According to transition-state theory on r2SCAN+rVV10, the reaction Si-H + H2 → Si-H + H2 of one molecule with one Si-H bond in hydrogenated amorphous silicon carbonitride (SiCN:H) with 39% H (modelled as Si36N22C28H54) (at one 1.48 Å bond picked as typical, with the attacked Si bonded to 1 H, 1 N and 2 C, and the leaving H to 1 Si) (remark: not checked against measurements; the glass is a bond-switching model; other bonds change too; no tunnelling or back reaction) has a log10(A/s⁻¹) at 900 °C (ZPE term included in A) of 9.8.